Simulation summary

Calculations on Hf3Se2 (space group No. 139) (+1.5% uniaxial strain parallel to [110]) with rVV10 yield a volume of 22.2 Å³/atom. Calculations on β-hafnium molybdate (+3% uniaxial strain parallel to [100]) with PET-OMat-S (machine-learned potential) yield a volume of 13.3 Å³/atom. Calculations on SrTe3 (space group P4/mbm) with PBEsol yield a hole mass (harmonic mean over directions) of 0.215 m_e, a shear modulus (Hill average) of 22.39 GPa, a Young's modulus (Hill average) of 56.43 GPa, a Poisson's ratio (Hill average) of 0.261 and a longitudinal speed of sound in a polycrystal of 3.317 km/s. With PBEsol, we obtain for Pd2CuSn4 (space group No. 166) (at 2 GPa) a lowest optical phonon at the zone centre (negative if imaginary) of 55.67 cm⁻¹. With PBEsol, we obtain for VPd2Zn (space group P4/mmm) a density of 9.994 g/cm³, a mean distance to the nearest neighbour of 2.661 Å, a lattice constant a of 2.730 Å, a lattice constant c of 7.340 Å and a mean distance from the Zn site to its 12 nearest neighbours of 2.683 Å. With PBEsol, we obtain for Sr3PdAs4 (space group No. 71) (biaxially strained by +2.4% in the (001) plane, cell otherwise fixed) a lowest optical phonon at the zone centre (negative if imaginary) of 52.92 cm⁻¹. With PET-OMat-S (machine-learned potential), we obtain for LaNiCu2 (space group No. 160) a lowest optical phonon at the zone centre (negative if imaginary) of 72.74 cm⁻¹. With MACE-MPA-0 (machine-learned potential), we obtain for SrCuSi3 (space group I4mm) a volume of 18.3 Å³/atom.